First-principles data

When InGa2Al3As6 [Cm] is calculated with GGA-PBEsol, the heat of formation is -0.3 eV atom⁻¹.
We ran PET-MAD-S 1.6 (machine-learned potential) on ordered Ta₀.₅Nb₀.₅C [P6̄, no. 174] and found that its heat of formation is -0.3 eV atom⁻¹.
We ran PBE+U on MgNi2F8 [I422] and found that its heat of formation is -2.3 eV atom⁻¹.
We ran GGA-PBEsol on anatase HfO₂ (remark: doubtful: it includes the strain energy of another functional's geometry) and found that its heat of formation is -3.6 eV atom⁻¹. Experiment gives HfO2 (phase not stated) a formation enthalpy of -3.78 eV/atom.